First-principles data

GGA-PBEsol gives KCdCO3F (P-6m2) (remark: doubtful) a directional harmonic mean hole mass ⟨1/m<sub>h</sub>*⟩⁻¹ of 5.819 m_e.